{"compound": "amorphous InGaZnO4 with a low mass density of 5.53 g cm⁻³", "system": "24 Zn atoms, quenched sample no. 7, free of defects", "method": "r2SCAN meta-GGA", "remark": "such values missed their lab check; a learned potential made the glass", "site-averaged absolute value of C_Q for ⁶⁷Zn (all Zn sites) [MHz]": 22.3, "mean abs(C_Q) of ⁶⁷Zn (21 sites, Zn–O CN = 4) [MHz]": 22.3, "mean abs(C_Q) of ⁶⁷Zn (3 sites, Zn–O CN = 5) [MHz]": 22.1}
{"compound": "amorphous oxide with a metal composition of In:Ga:Zn = 10:1:1", "system": "6 Zn atoms, quenched sample no. 1, free of defects", "method": "LAK on r²SCAN geometries", "remark": "such values missed their lab check; a learned potential made the glass", "site-averaged absolute value of C_Q for ⁶⁷Zn (all Zn sites) [MHz]": 26.5, "mean abs(C_Q) of ⁶⁷Zn (4 sites, Zn–O CN = 4) [MHz]": 29.8}
{"compound": "amorphous In-Ga-Zn oxide (In:Ga:Zn = 4:2:3)", "system": "defect-free", "method": "r²SCAN with semicore states", "remark": "such values missed their lab check; a learned potential made the glass", "mean size of the quadrupole coupling C_Q of ⁶⁷Zn (highest of 6 quenched samples) [MHz]": 24.7, "scatter (1σ) of the mean size of the quadrupole coupling C_Q of ⁶⁷Zn (over 6 quenched samples) [MHz]": 1.9, "mean size of the quadrupole coupling C_Q of ⁷¹Ga (mean over 6 quenched samples) [MHz]": 16.8, "mean size of the quadrupole coupling C_Q of ⁷¹Ga (lowest of 6 quenched samples) [MHz]": 15.1, "mean size of the quadrupole coupling C_Q of ⁷¹Ga (highest of 6 quenched samples) [MHz]": 19.4, "scatter (1σ) of the mean size of the quadrupole coupling C_Q of ⁷¹Ga (over 6 quenched samples) [MHz]": 1.5}
{"compound": "a-InZnO (In:Zn = 1:1)", "system": "36 Zn atoms, quenched sample no. 2, free of defects", "method": "HSE06 on r²SCAN geometries", "remark": "such values missed their lab check; a learned potential made the glass", "site-averaged absolute value of C_Q for ⁶⁷Zn (all Zn sites) [MHz]": 20.4, "mean abs(C_Q) of ⁶⁷Zn (30 sites, Zn–O CN = 4) [MHz]": 21.0, "mean abs(C_Q) of ⁶⁷Zn (6 sites, Zn–O CN = 5) [MHz]": 17.6}
{"compound": "amorphous oxide with a metal composition of In:Ga:Zn = 5:1:3", "system": "24 Zn atoms, quenched sample no. 2, free of defects", "method": "r²SCAN with semicore states", "remark": "such values missed their lab check; a learned potential made the glass", "site-averaged absolute value of C_Q for ⁶⁷Zn (all Zn sites) [MHz]": 22.1, "mean abs(C_Q) of ⁶⁷Zn (17 sites, Zn–O CN = 4) [MHz]": 24.8, "mean abs(C_Q) of ⁶⁷Zn (7 sites, Zn–O CN = 5) [MHz]": 15.6}
{"compound": "a-InZnO (In:Zn = 1:2)", "system": "48 Zn atoms, quenched sample no. 1, free of defects", "method": "HSE06 on r²SCAN geometries", "remark": "such values missed their lab check; a learned potential made the glass", "site-averaged absolute value of C_Q for ⁶⁷Zn (all Zn sites) [MHz]": 20.5, "mean abs(C_Q) of ⁶⁷Zn (39 sites, Zn–O CN = 4) [MHz]": 20.2, "mean abs(C_Q) of ⁶⁷Zn (8 sites, Zn–O CN = 5) [MHz]": 17.0}
{"compound": "amorphous oxide with a metal composition of In:Ga:Zn = 3:1:1", "system": "defectless", "method": "HSE06 on r²SCAN geometries", "remark": "such values missed their lab check; a learned potential made the glass", "mean size of the quadrupole coupling C_Q of ⁶⁷Zn (highest of 4 quenched samples) [MHz]": 25.8, "scatter (1σ) of the mean size of the quadrupole coupling C_Q of ⁶⁷Zn (over 4 quenched samples) [MHz]": 2.8, "mean size of the quadrupole coupling C_Q of ⁷¹Ga (mean over 4 quenched samples) [MHz]": 18.0, "mean size of the quadrupole coupling C_Q of ⁷¹Ga (lowest of 4 quenched samples) [MHz]": 16.3, "mean size of the quadrupole coupling C_Q of ⁷¹Ga (highest of 4 quenched samples) [MHz]": 20.7, "scatter (1σ) of the mean size of the quadrupole coupling C_Q of ⁷¹Ga (over 4 quenched samples) [MHz]": 1.9}
{"compound": "amorphous oxide with a metal composition of In:Ga:Zn = 2:1:1", "system": "defectless", "method": "r²SCAN with semicore states", "remark": "such values missed their lab check; a learned potential made the glass", "mean size of the quadrupole coupling C_Q of ⁶⁷Zn (highest of 7 quenched samples) [MHz]": 26.7, "scatter (1σ) of the mean size of the quadrupole coupling C_Q of ⁶⁷Zn (over 7 quenched samples) [MHz]": 2.4, "mean size of the quadrupole coupling C_Q of ⁷¹Ga (mean over 7 quenched samples) [MHz]": 17.3, "mean size of the quadrupole coupling C_Q of ⁷¹Ga (lowest of 7 quenched samples) [MHz]": 15.2, "mean size of the quadrupole coupling C_Q of ⁷¹Ga (highest of 7 quenched samples) [MHz]": 18.7, "scatter (1σ) of the mean size of the quadrupole coupling C_Q of ⁷¹Ga (over 7 quenched samples) [MHz]": 1.2}
{"compound": "amorphous oxide with a metal composition of In:Ga:Zn = 2:2:1", "system": "14 Zn atoms, quenched sample no. 5, free of defects", "method": "r2SCAN meta-GGA", "remark": "such values missed their lab check; a learned potential made the glass", "site-averaged absolute value of C_Q for ⁶⁷Zn (all Zn sites) [MHz]": 17.0, "mean abs(C_Q) of ⁶⁷Zn (12 sites, Zn–O CN = 4) [MHz]": 17.8}
{"compound": "a-GaZnO (Ga:Zn = 2:1)", "system": "24 Zn atoms, quenched sample no. 2, free of defects", "method": "r²SCAN with semicore states", "remark": "such values missed their lab check; a learned potential made the glass", "site-averaged absolute value of C_Q for ⁶⁷Zn (all Zn sites) [MHz]": 26.1, "mean abs(C_Q) of ⁶⁷Zn (18 sites, Zn–O CN = 4) [MHz]": 25.3, "mean abs(C_Q) of ⁶⁷Zn (5 sites, Zn–O CN = 5) [MHz]": 21.6}
{"compound": "amorphous In-Ga-Zn oxide (In:Ga:Zn = 2:1:2)", "system": "28 Zn atoms, defect-free, quenched sample 3", "method": "HSE06 on r²SCAN geometries", "remark": "such values missed their lab check; a learned potential made the glass", "site-averaged absolute value of C_Q for ⁶⁷Zn (all Zn sites) [MHz]": 20.0, "mean abs(C_Q) of ⁶⁷Zn (19 sites, Zn–O CN = 4) [MHz]": 20.9, "mean abs(C_Q) of ⁶⁷Zn (8 sites, Zn–O CN = 5) [MHz]": 18.7}
{"compound": "amorphous oxide with a metal composition of In:Ga:Zn = 1:1:4", "system": "48 Zn atoms, quenched sample no. 3, free of defects", "method": "r2SCAN meta-GGA", "remark": "such values missed their lab check; a learned potential made the glass", "site-averaged absolute value of C_Q for ⁶⁷Zn (all Zn sites) [MHz]": 18.3, "mean abs(C_Q) of ⁶⁷Zn (40 sites, Zn–O CN = 4) [MHz]": 18.5, "mean abs(C_Q) of ⁶⁷Zn (7 sites, Zn–O CN = 5) [MHz]": 17.4}
{"compound": "amorphous oxide with a metal composition of In:Ga:Zn = 1:3:6", "system": "defectless", "method": "LAK on r²SCAN geometries", "remark": "such values missed their lab check; a learned potential made the glass", "mean size of the quadrupole coupling C_Q of ⁶⁷Zn (highest of 4 quenched samples) [MHz]": 25.0, "scatter (1σ) of the mean size of the quadrupole coupling C_Q of ⁶⁷Zn (over 4 quenched samples) [MHz]": 1.2, "mean size of the quadrupole coupling C_Q of ⁷¹Ga (mean over 4 quenched samples) [MHz]": 16.7, "mean size of the quadrupole coupling C_Q of ⁷¹Ga (lowest of 4 quenched samples) [MHz]": 14.4, "mean size of the quadrupole coupling C_Q of ⁷¹Ga (highest of 4 quenched samples) [MHz]": 19.0, "scatter (1σ) of the mean size of the quadrupole coupling C_Q of ⁷¹Ga (over 4 quenched samples) [MHz]": 2.2}
{"compound": "amorphous oxide with a metal composition of In:Ga:Zn = 3:1:2", "system": "24 Zn atoms, quenched sample no. 2, free of defects", "method": "HSE06 on r²SCAN geometries", "remark": "such values missed their lab check; a learned potential made the glass", "site-averaged absolute value of C_Q for ⁶⁷Zn (all Zn sites) [MHz]": 20.2, "mean abs(C_Q) of ⁶⁷Zn (20 sites, Zn–O CN = 4) [MHz]": 20.1, "mean abs(C_Q) of ⁶⁷Zn (4 sites, Zn–O CN = 5) [MHz]": 21.0}
{"compound": "amorphous oxide with a metal composition of In:Ga:Zn = 5:1:6", "system": "defectless", "method": "LAK on r²SCAN geometries", "remark": "such values missed their lab check; a learned potential made the glass", "mean size of the quadrupole coupling C_Q of ⁶⁷Zn (highest of 4 quenched samples) [MHz]": 21.0, "scatter (1σ) of the mean size of the quadrupole coupling C_Q of ⁶⁷Zn (over 4 quenched samples) [MHz]": 0.2, "mean size of the quadrupole coupling C_Q of ⁷¹Ga (mean over 4 quenched samples) [MHz]": 17.7, "mean size of the quadrupole coupling C_Q of ⁷¹Ga (lowest of 4 quenched samples) [MHz]": 16.0, "mean size of the quadrupole coupling C_Q of ⁷¹Ga (highest of 4 quenched samples) [MHz]": 18.6, "scatter (1σ) of the mean size of the quadrupole coupling C_Q of ⁷¹Ga (over 4 quenched samples) [MHz]": 1.2}
{"compound": "a-GaZnO (Ga:Zn = 5:1)", "system": "12 Zn atoms, quenched sample no. 2, free of defects", "method": "r²SCAN with semicore states", "remark": "such values missed their lab check; a learned potential made the glass", "site-averaged absolute value of C_Q for ⁶⁷Zn (all Zn sites) [MHz]": 24.1, "mean abs(C_Q) of ⁶⁷Zn (8 sites, Zn–O CN = 4) [MHz]": 26.3, "mean abs(C_Q) of ⁶⁷Zn (4 sites, Zn–O CN = 5) [MHz]": 19.7}
{"compound": "amorphous oxide with a metal composition of In:Ga:Zn = 1:3:2", "system": "24 Zn atoms, quenched sample no. 7, free of defects", "method": "HSE06 on r²SCAN geometries", "remark": "such values missed their lab check; a learned potential made the glass", "site-averaged absolute value of C_Q for ⁶⁷Zn (all Zn sites) [MHz]": 24.1, "mean abs(C_Q) of ⁶⁷Zn (21 sites, Zn–O CN = 4) [MHz]": 25.2, "mean abs(C_Q) of ⁶⁷Zn (3 sites, Zn–O CN = 5) [MHz]": 16.8}
{"compound": "amorphous oxide with a metal composition of In:Ga:Zn = 1:2:1", "system": "18 Zn atoms, quenched sample no. 1, free of defects", "method": "HSE06 on r²SCAN geometries", "remark": "such values missed their lab check; a learned potential made the glass", "site-averaged absolute value of C_Q for ⁶⁷Zn (all Zn sites) [MHz]": 25.6, "mean abs(C_Q) of ⁶⁷Zn (12 sites, Zn–O CN = 4) [MHz]": 26.3, "mean abs(C_Q) of ⁶⁷Zn (6 sites, Zn–O CN = 5) [MHz]": 24.2}
{"compound": "amorphous oxide with a metal composition of In:Ga:Zn = 2:3:1", "system": "12 Zn atoms, quenched sample no. 2, free of defects", "method": "r²SCAN with semicore states", "remark": "such values missed their lab check; a learned potential made the glass", "site-averaged absolute value of C_Q for ⁶⁷Zn (all Zn sites) [MHz]": 22.4, "mean abs(C_Q) of ⁶⁷Zn (9 sites, Zn–O CN = 4) [MHz]": 21.0, "mean abs(C_Q) of ⁶⁷Zn (3 sites, Zn–O CN = 5) [MHz]": 26.5}
{"compound": "amorphous oxide with a metal composition of In:Ga:Zn = 3:2:1", "system": "12 Zn atoms, quenched sample no. 1, free of defects", "method": "LAK on r²SCAN geometries", "remark": "such values missed their lab check; a learned potential made the glass", "site-averaged absolute value of C_Q for ⁶⁷Zn (all Zn sites) [MHz]": 21.7, "mean abs(C_Q) of ⁶⁷Zn (8 sites, Zn–O CN = 4) [MHz]": 23.6, "mean abs(C_Q) of ⁶⁷Zn (4 sites, Zn–O CN = 5) [MHz]": 18.1}
{"compound": "amorphous oxide with a metal composition of In:Ga:Zn = 2:1:3", "system": "36 Zn atoms, quenched sample no. 1, free of defects", "method": "LAK on r²SCAN geometries", "remark": "such values missed their lab check; a learned potential made the glass", "site-averaged absolute value of C_Q for ⁶⁷Zn (all Zn sites) [MHz]": 23.5, "mean abs(C_Q) of ⁶⁷Zn (30 sites, Zn–O CN = 4) [MHz]": 21.9, "mean abs(C_Q) of ⁶⁷Zn (4 sites, Zn–O CN = 5) [MHz]": 22.7}
{"compound": "a-InZnO (In:Zn = 2:1)", "system": "24 Zn atoms, quenched sample no. 2, free of defects", "method": "r²SCAN with semicore states", "remark": "such values missed their lab check; a learned potential made the glass", "site-averaged absolute value of C_Q for ⁶⁷Zn (all Zn sites) [MHz]": 20.4, "mean abs(C_Q) of ⁶⁷Zn (21 sites, Zn–O CN = 4) [MHz]": 21.9, "mean abs(C_Q) of ⁶⁷Zn (3 sites, Zn–O CN = 5) [MHz]": 10.2}
{"compound": "amorphous oxide with a metal composition of In:Ga:Zn = 1:1:2", "system": "36 Zn atoms, quenched sample no. 4, free of defects", "method": "HSE06 on r²SCAN geometries", "remark": "such values missed their lab check; a learned potential made the glass", "site-averaged absolute value of C_Q for ⁶⁷Zn (all Zn sites) [MHz]": 23.2, "mean abs(C_Q) of ⁶⁷Zn (25 sites, Zn–O CN = 4) [MHz]": 23.0, "mean abs(C_Q) of ⁶⁷Zn (9 sites, Zn–O CN = 5) [MHz]": 18.0}
{"compound": "a-InZnO (In:Zn = 1:3)", "system": "defectless", "method": "HSE06 on r²SCAN geometries", "remark": "such values missed their lab check; a learned potential made the glass", "mean size of the quadrupole coupling C_Q of ⁶⁷Zn (highest of 4 quenched samples) [MHz]": 21.7, "scatter (1σ) of the mean size of the quadrupole coupling C_Q of ⁶⁷Zn (over 4 quenched samples) [MHz]": 0.6}